Compound	Symmetry	System	Functional	Remark	Result
yttrium indium oxide (YInO3)	R32	-	DFT (r2SCAN)	-	theoretical smallest valence-to-conduction band gap at the same k-point 3.443 eV
Ca1 Hf1 La2 O6	P21/c	at the lattice parameters of SrLa2HfO6	DFT-LDA	-	theoretical bandgap 4.3 eV
Mo1 S2 Te6 W3	Pm	-2.4% uniaxial deformation along [100]	r2SCAN+D3(BJ)	-	density of states within about 0.4 eV of the Fermi energy 0.215 states/eV per atom; strain energy per atom 6.897 meV atom⁻¹; applied uniaxial stress (σ > 0 for tension) -3.779 GPa
MnTi2O4	Fd-3m	-	BLYP	-	net magnetic moment μ 0.5 μ_B/atom
Al2 N4 Sc1 Y1	Fmmm	-	DFT (PBEsol)	-	theoretical density 4.738 g/cm³; mean nearest-neighbour distance 2.111 Å; lattice parameter a 6.281 Å; b lattice parameter 8.697 Å; unit cell dimension c 12.52 Å
Ag1 Ca2 In1	Amm2	-	DFT (PBE)	without LO-TO splitting	top zone-centre optical mode 172 1/cm
Ba1 O6 Sr1 Zr2	Amm2	-	DFT (r2SCAN)	doubtful: it includes the strain energy of another functional's geometry	energy relative to the Fm-3m phase -3.26 meV atom⁻¹
Br1 Ca2 Cl1 H2	P4mm	-1% biaxial strain parallel to (001)	GW (G0W0@PBE)	-	theoretical smallest valence-to-conduction band gap at the same k-point 6.268 eV
WTeMoO9	P-3m1	P-3m1 order with 100% unlike pairs	hybrid DFT (HSE06)	doubtful: it includes the strain energy of another functional's geometry	ΔE vs. P3m1 order -0.006 meV atom⁻¹
Mn2 Se1 Te1	Cm	-2% biaxial strain parallel to (010)	DFT (PBEsol)	-	first-shell Te bond distance (max.) 2.668 Å; strain perpendicular to the (010) plane 1.941 %
Cs1 Li1 Te2	P63/mmc	pressurized to 1.5 GPa	hybrid DFT (HSE06)	-	theoretical smallest valence-to-conduction band gap at the same k-point 0.368 eV
Cd2 S1 Se1	C2/m	+0.75% biaxial strain parallel to (100)	revPBE+D3(BJ)	-	theoretical bandgap 0.4 eV
Co1 Sb6 Te2	P-62m	-	PET-OMat-S (machine-learned potential)	without LO-TO splitting	top zone-centre optical mode 138 1/cm
Ga1 In1 N2	R-3m	pressurized to 4 GPa	GFN1-xTB (tight binding)	without LO-TO splitting	top zone-centre optical mode 377 1/cm
Mg1 Pb1	Pmma	+3% biaxial strain parallel to (001)	DFT (r2SCAN)	without LO-TO splitting	top zone-centre optical mode 181 1/cm
WReS4	P-3m1	at 6 GPa	PBE+D3(BJ)	-	atomic volume 16 Å3/atom
S2 Sc1 Tl1	P63/mmc	-	DFT (PBEsol)	-	lowest Γ-point phonon frequency excluding acoustic modes (imaginary reported as negative) 35.07 1/cm; average electronic part of the relative permittivity 9.387; static refractive index n(0) averaged over directions 3.064
NaBiO3	R3c	on the lattice of NaNbO3	MACE-MPA-0 (machine-learned potential)	-	VRH shear modulus G 48.14 GPa; E_Hill 130.4 GPa; elastic stiffness coefficient c11 223.3 GPa; elastic stiffness coefficient c12 126.9 GPa; elastic stiffness coefficient c13 120.9 GPa; elastic stiffness coefficient c33 175.6 GPa
Ag1 Ca2 Co1	P4/mmm	-	DFT (PBEsol)	-	theoretical bandgap 0.0 eV
Li5Cl4Br	I4/mmm	-	DFT (PBEsol)	-	direction-averaged hole mass mh (harmonic mean) 0.953 m₀; VRH shear modulus G 22.20 GPa; E_Hill 54.45 GPa; elastic stiffness coefficient c11 63.87 GPa; elastic stiffness coefficient c12 15.72 GPa
Ca3 I3 P1	Pm-3m	-	PBEsol+D3(BJ)	-	birefringence Δn (ne − no) 0.000
Ag2HgBi	F-43m	-	PET-MAD-S 1.6 (machine-learned potential)	-	atomic volume 23 Å3/atom
Ti2Si3C5	R3m	-	MACE-MPA-0 (machine-learned potential)	without LO-TO splitting	top zone-centre optical mode 763 1/cm
Fe1 Mn1 Ni3 Pd3	P4mm	-1.5% biaxial strain parallel to (001), zero out-of-plane strain	MACE-MPA-0 (machine-learned potential)	-	strain energy per atom 6.851 meV atom⁻¹; average in-plane stress (tensile positive) -5.740 GPa
LuAl3O6	R3	+0.8% uniaxial strain along [1-100]	DFT (PBE)	doubtful	direction-averaged hole mass mh (harmonic mean) 2.393 m₀
Al1 In1 N2	P3m1	-	DFT (PBE)	-	atomic volume 13 Å3/atom
Hf2Si3C4Ge	R3m	-1.5% biaxial strain in the (0001) plane	rev-vdW-DF2	-	density of states within about 0.2 eV of the Fermi energy 0.187 states/eV per atom; strain energy per atom 6.901 meV atom⁻¹; average in-plane stress (tensile positive) -5.476 GPa
Al5 As4 Sb1	R3m	-	MACE-MPA-0 (machine-learned potential)	-	elastic stiffness coefficient c44 28.05 GPa; ν (Hill average) 0.315; estimated Vickers hardness (empirical correlation) 4.765 GPa; longitudinal wave speed cL in a polycrystal 5.554 km/s; aggregate shear-wave velocity VS 2.890 km/s; ΘD (elastic) 331.7 K
Re1 S6 Sn2	P-3m1	-	rVV10	-	theoretical density 5.207 g/cm³; mean nearest-neighbour distance 2.552 Å; lattice parameter a 3.636 Å; unit cell dimension c 17.15 Å; mean distance d_avg of the 6 nearest atoms from the Re site 2.467 Å
Cl4 Mn1 Na2	Pbam	ferromagnetic (010) sheets with alternating magnetization	PBEsol+U	-	net magnetic moment μ 0.0 μ_B/atom
Se3 Te1 W2	P-3m1	-	DFT (PBE)	-	theoretical smallest valence-to-conduction band gap at the same k-point 1.244 eV
α-tin monoxide	-	+0.8% biaxial strain parallel to (001)	PBE+D3(BJ)	-	strain energy per atom 0.969 meV atom⁻¹; average in-plane stress (tensile positive) 1.287 GPa